Simulation summary

Crystal & Case & Method & Remark & Result \\
\hline
gaseous SeCl4 & name: selenium tetrachloride & B2GP-PLYP-D3(BJ)//ωB97X-D3(BJ) & - & electron affinity (adiabatic) 3.67 eV \\
gaseous TaF4(OMe2) & name: (dimethyl ether)tetrafluorotantalum & ωB97M-V//ωB97X-D3(BJ) & not checked against measurements & AEA to a weakly bound anionic complex of fragments 1.36 eV \\
gaseous SiF3(OH) & name: trifluoro(hydroxy)silane & ωB97M-V//ωB97X-D3(BJ) & not checked against measurements; the ion is at best metastable & electron affinity (adiabatic) -0.66 eV; anion VDE 1.94 eV \\
gaseous TeHMe & name: hydrido(methyl)tellurium & ωB97M-V//ωB97X-D3(BJ) & not checked against measurements; the ion is at best metastable & AEA to a weakly bound anionic complex of fragments -0.11 eV; VDE (anion optimizes to a loose complex of fragments) 2.06 eV \\
gaseous SnH(NH2)3 & name: triamidohydridotin & CCSD(T)//ωB97X-D3(BJ) & not checked against measurements; the ion is at best metastable & electron affinity (adiabatic) -0.11 eV; anion VDE 1.30 eV \\
gaseous SF4Cl & name: chlorotetrafluorosulfur & r2SCAN-D4//ωB97X-D3(BJ) & this method's mean absolute error is over its lab check's limit & electron affinity (adiabatic) 4.19 eV \\
gaseous Hf(MeCp) & name: (methylcyclopentadienyl)hafnium & PBE0-D3(BJ)//ωB97X-D3(BJ) & not checked against measurements; a ground state's spin is unsure; more diffuse functions might bind the anion more & electron affinity (adiabatic) 0.46 eV; anion VDE 0.45 eV \\
gaseous Bi(vinyl)3 & name: trivinylbismuth & ωB97M-V//ωB97X-D3(BJ) & not checked against measurements; the ion is at best metastable & electron affinity (adiabatic) -0.29 eV; anion VDE 0.59 eV \\
gaseous nacnac & name: the neutral radical of the N,N'-dimethyl-2,4-pentanediiminato ligand & r2SCAN-D4//ωB97X-D3(BJ) & this method's mean absolute error is over its lab check's limit & electron affinity (adiabatic) 1.66 eV \\
gaseous SnH2(SH) & name: dihydrido(sulfanyl)tin & ωB97M-V//ωB97X-D3(BJ) & not checked against measurements & electron affinity (adiabatic) 2.29 eV \\
gaseous NiCpF & name: (cyclopentadienyl)fluoronickel & ωB97M-V//ωB97X-D3(BJ) & not checked against measurements; the double hybrid and the other functionals disagree & electron affinity (adiabatic) 1.23 eV \\
gaseous OAc & name: the neutral radical of the acetato ligand & ωB97M-V//ωB97X-D3(BJ) & - & electron affinity (adiabatic) 3.23 eV \\
gaseous TeEt2 & name: diethyltellurium & CCSD(T)//ωB97X-D3(BJ) & not checked against measurements; the ion is at best metastable & AEA to a weakly bound anionic complex of fragments -0.26 eV; VDE (anion optimizes to a loose complex of fragments) 1.85 eV \\
gaseous SiCl(NH2)3 & name: triaminochlorosilane & B2GP-PLYP-D3(BJ)//ωB97X-D3(BJ) & not checked against measurements; the ion is at best metastable & AEA to a weakly bound anionic complex of fragments -0.87 eV; VDE (anion optimizes to a loose complex of fragments) 3.11 eV \\
gaseous MoI & name: molybdenum monoiodide & ωB97M-V//ωB97X-D3(BJ) & not checked against measurements & electron affinity (adiabatic) 1.38 eV \\
gaseous Cu(acac)(CO) & name: (acetylacetonato)(carbonyl)copper & ωB97M-V//ωB97X-D3(BJ) & not checked against measurements; the ion is at best metastable & electron affinity (adiabatic) -0.04 eV; anion VDE 0.39 eV \\
gaseous Te(SiMe3)2 & name: bis(trimethylsilyl)tellurium & B2GP-PLYP-D3(BJ)//ωB97X-D3(BJ) & not checked against measurements; the ion is at best metastable & electron affinity (adiabatic) -0.41 eV; anion VDE 1.32 eV \\
gaseous TiCl2(OH) & name: dichloro(hydroxo)titanium & PBE0-D3(BJ)//ωB97X-D3(BJ) & not checked against measurements; a structure keeps a stray imaginary mode & electron affinity (adiabatic) 1.36 eV; anion VDE 1.83 eV \\
gaseous BFCl2 & name: dichlorofluoroborane & CCSD(T)//ωB97X-D3(BJ) & not checked against measurements & electron affinity (adiabatic) 0.16 eV; anion VDE 1.70 eV \\
gaseous TaHCl2 & name: dichlorohydridotantalum & PBE0-D3(BJ)//ωB97X-D3(BJ) & not checked against measurements; a ground state's spin is unsure & electron affinity (adiabatic) 1.14 eV; anion VDE 1.55 eV \\
gaseous GaMe(CH2tBu) & name: methyl(neopentyl)gallium & ωB97M-V//ωB97X-D3(BJ) & not checked against measurements & electron affinity (adiabatic) 1.09 eV \\
gaseous ClO & name: chlorine monoxide & PBE0-D3(BJ)//ωB97X-D3(BJ) & this method's mean absolute error is over its lab check's limit & electron affinity (adiabatic) 2.07 eV \\
gaseous V(OH)2 & name: dihydroxovanadium & CCSD(T)//ωB97X-D3(BJ) & not checked against measurements; a ground state's spin is unsure & electron affinity (adiabatic) 0.22 eV; anion VDE 0.21 eV \\
gaseous Ru(EtCp)Me & name: (ethylcyclopentadienyl)(methyl)ruthenium & r2SCAN-D4//ωB97X-D3(BJ) & not checked against measurements; a ground state's spin is unsure & electron affinity (adiabatic) 0.39 eV; anion VDE 0.69 eV \\